Crystal  Symmetry  Case  Theory  Result
ordered Fe3Al0.5Ga0.5Si2  I4/mmm  -  HSEsol  average DOS within approximately ±0.4 eV of the Fermi level 0.185 states/eV per atom
ordered In0.5Ga0.5S0.5Te0.5  P-3m1  -  r2SCAN+D3(BJ)  a 3.949 Å; c-axis lattice parameter 16.63 Å; theoretical density 5.088 g cm⁻³; average nearest-neighbor distance 2.569 Å
ordered PbSi0.5Ge1.5  Imm2  -  HSE06 hybrid DFT  formation energy from the elements 0.25 eV atom⁻¹
MgScIrSi  F-43m  -  DFT (PBEsol)  CBM effective mass 0.32 m₀
aluminum niobate  F-43m  -  PET-OMat-S (machine-learned potential)  frequency of the lowest Γ-point optical mode (negative values denote imaginary frequencies) 51.92 cm-1
AgIn4AlTe8  P-42m  -  r2SCAN meta-GGA  a 6.278 Å; c-axis lattice parameter 12.55 Å; theoretical density 5.420 g cm⁻³; average nearest-neighbor distance 2.734 Å
MnPt5  Cmmm  (010) biaxial strain, ε = +1%  DFT (PBEsol)  volume per atom 14.8 Å3/atom
HfSe3  P21/m  -1.5% uniaxial strain along [010]  r2SCAN+D3(BJ)  total energy per atom referenced to zero strain 2.387 meV/atom; σ_uniaxial (tensile > 0) -2.143 GPa
PbZn2CdSe2Te2  Cm  -  DFT-LDA  volume per atom 26.5 Å3/atom
Al3Pt  Pm-3m  -  r2SCAN+SOC  average DOS within approximately ±0.2 eV of the Fermi level 0.413 states/eV per atom
BaSrZnMoO6  F-43m  -  vdW-DF-C09  calculated direct gap Eg,dir 2.289 eV
NaLiAg2HfS4  P-42m  (001) biaxial strain, ε = -1%  DSH  calculated direct gap Eg,dir 4.636 eV